DFT results

formula  system  functional  remark  length of the shortest iridium–iridium bond [Å]  longest Ir–Ir bond length [Å]  Ir–N bond length to the adsorbate [Å]
Ir(111), with a quarter layer of O in fcc hollows (2×2)  surface Ir atom (bonded to 9 Ir, and to N of the adsorbate; 1.2 Å below the adsorbate-free surface's top heavy atom) beside reacted pyridine (split into C5H4N (on Ir and O) and H (on Ir)), coverage 0.98 per nm²  r²SCAN+rVV10  other products may be lower  2.68  2.76  2.09